{"formula": "TiSi2", "sg": "Fddd", "case": "C54 structure, axes b < a < c, in uniaxial strain normal to (100), lateral lattice held", "xc": "DFT (r2SCAN)", "remark": "not checked against measurements", "ideal strength in uniaxial strain (first peak of the true stress) [GPa]": 21.0, "engineering tensile strain at the peak stress [%]": 11.2, "ratio of the ideal strength to the longitudinal modulus": 0.064}